Calculations on substitutional nitrogen on the oxygen site complexed with a hydrogen interstitial in α-quartz SiO2 (charge 0, C1 symmetry, local vibrational mode: the 2nd highest of 3, a bend or wag of H across its bond to N) with RPBE at r2SCAN's lattice (remark: may lie within the host's longitudinal optical band) yield a harmonic vibrational frequency of 1221 1/cm. Calculations on Hf0.5Zr0.5O2 with tungsten on 12.5% of its cation sites and charge-compensating vacancies on 6.25% of its cation sites, in the polar orthorhombic Pca2_1 phase (unstressed, one Zr14Hf12W4O64 special quasi-random structure, single-domain, long axis labelled 1, positive 3 along the polarization relative to the fluorite parent phase) with DFT (r2SCAN) (remark: not checked against measurements; the polar phase is strongly distorted; functionals disagree widely) yield an e33 of -1.16 C m⁻². Calculations on Al guest atoms at the symmetric (20-21)[1-210] tilt boundary of hcp Ru (Ru-site substitution, solute areal density 4.18 nm⁻²) with r2SCAN + Landauer transport (remark: this method missed its lab check on pure metals' clean boundaries; may not be converged) yield a RA_doped − RA_clean of 0.28 fΩ m², an ASR (area-specific resistance) of 0.747 fΩ m², a ⟨R⟩, average electron reflection probability of 52.9 % and an areal Landauer conductance of 0.7077 ×10¹⁵ S/m². With DFT-PBEsol, we obtain for a single Rh adatom on 2 ML pseudomorphic Cu/Rh(111) (remark: the same calculation in r2SCAN+rVV10 missed its lab check on metal adatoms; the added element's arrangement is assumed) an energy change on adsorbing an isolated atom on the surface (negative if bound) of -4.503 eV. Calculations on an O atom (bonded to 3 Ga; 2.78 Å from the defect) at interstitial H (charge -1; as a hydroxyl; nearest metals Ga at 2.4 Å, Ga at 2.5 Å, Zn at 2.5 Å, Ga at 2.7 Å and Ga at 2.9 Å) in amorphous Ga-Zn oxide (Ga:Zn = 1:1) with HSE06 on r2SCAN geometries (remark: such values missed their lab check; a learned potential made the glass; metals trap two of the electrons, and in HSE06 such forms are almost never as stable as charge +1; includes a lasting rearrangement of the glass) yield a C_Q(¹⁷O) of 5.55 MHz. With r2SCAN+rVV10, we obtain for Bi adatom on free-standing phosphorene (remark: not checked against measurements) an E^f[X^0] with μ_Bi fixed at bulk elemental Bi of 1.92 eV. With hybrid DFT (HSE06), we obtain for a nitrogen interstitial in beta-Ga2O3 (C2/m) (charge +2, spin 1/2, about C1 symmetry, nucleus: Ga with 6 O at 1.91 to 2.17 Å, 3.28 Å from the atom with the most spin) (remark: the isotropic part lacks core polarization) a ⁶⁹Ga isotropic hyperfine coupling of 29.5 MHz and a Ga-69 dipolar hyperfine constant A_dip (A∥ = A_iso + 2A_dip) of 3.38 MHz. Calculations on Y on the Hf sublattice at the 180° domain boundary on (100) in polar orthorhombic HfO2 (Pca2_1, No. 29) (tetragonal order retained and polar layers in registry across the DW, defect charge -1, site (0, 0, 0) of the nonpolar reference cell, 1 defect/51 Å² of DW) with r2SCAN on r2SCAN+rVV10 geometries (remark: not checked against measurements; the fixed cell favours places midway through a step; uncorrected for its images' field, which can attract the wall) yield an E_bind (defect–wall, positive when attractive) of 0.079 eV. Calculations on the reaction CH3CC* + O* → CH2CC* + OH* on Mo(110) with rev-vdW-DF2 (remark: not checked against measurements) yield a surface reaction energy ΔE, each adsorbate in its own cell of 1.27 eV. Calculations on the gas-phase dissociative electron attachment e⁻ + SiMe2(NiPr2) → SiMe2⁻ + NiPr2 with B2GP-PLYP-D3(BJ)//ωB97X-D3(BJ) (remark: not checked against measurements) yield a thermodynamic threshold energy at 0 K of 2.44 eV. Calculations on an O atom (bonded to 3 In and 1 Zn; 3.71 Å from the defect) at interstitial H (charge +1; as a hydroxyl; nearest metals Zn at 2.3 Å, Zn at 2.3 Å, Zn at 2.7 Å, Zn at 2.7 Å and Ga at 2.8 Å) in a-InGaZnO (In:Ga:Zn = 2:1:3) with DFT (r2SCAN) (remark: not checked against measurements; a learned potential made the glass; without the cell's charged background, about 0.2 eV higher per unit of positive charge; with the core hole its sign may differ) yield an O 1s XPS binding energy shift (initial-state approximation) referenced to the mean of all O sites in the defect-free film of 0.19 eV and an initial-state contribution to the O 1s binding energy shift, referenced to the same atom with no defect present of 0.23 eV. Calculations on substitutional germanium on the nitrogen site in AlN (charge +1, spin 1, about Cs symmetry, nucleus: Al with 4 N at 1.86 to 1.93 Å, 4.71 Å from the atom with the most spin, mean of 2 alike) with hybrid DFT (HSE06) (remark: the sign means little, as η is near 1) yield a ²⁷Al nuclear quadrupole coupling constant (NQCC) of -5.83 MHz and an EFG asymmetry parameter η of 0.98. Calculations on substitutional antimony on the hafnium site in zircon-type HfSiO4 with DD-RSH-CAM (remark: this method missed its lab check) yield a charge-state transition level (+/−) referenced to the VBM of 4.25 eV and a charge-state transition level (+/−) under the CBM of 4.61 eV. Calculations on antipolar orthorhombic (Pbca) ZrO2 with Sc on 6.25% of the cation sites and compensating vacancies on 1.56% of the O sites (clamped to the polar phase's (111) plane at +3% biaxial strain, in its own lowest orientation, one quasi-random Zr30Sc2O63 cell) with HSE06 on r2SCAN+rVV10 geometries (remark: not checked against measurements; the polar phase is strongly distorted) yield a HOMO offset relative to the polar Pca2_1 film, with levels aligned at the anions of -0.03 eV and a conduction-band-minimum shift from the polar Pca21 film's value, anion-aligned of 0.08 eV. Calculations on CH3NH* → CH3* + NH* on the Si-terminated (10-11) surface of hexagonal MoSi2 with harmonic transition-state theory on r2SCAN+rVV10//rev-vdW-DF2 (remark: the same calculation in rev-vdW-DF2 missed its lab check on barriers) yield a log10(k_1/s⁻¹), forward step, T = 200 °C of -11.8, a log10(k_1/s⁻¹), forward step, T = 300 °C of -7.3, a log10(k_1/s⁻¹), forward step, T = 400 °C of -4.1 and a log10(k_rev/s⁻¹) at 300 °C, per site at unit coverages of -11.9. Calculations on the reaction between adsorbed H2O and one oxygen adatom to yield 2 surface-bound OH species on the Al/Ir-terminated (110) face of IrAl with optB88-vdW//rev-vdW-DF2 (remark: the same calculation in rev-vdW-DF2 missed its lab check) yield an activation barrier with respect to the separately adsorbed reactants of 0.38 eV.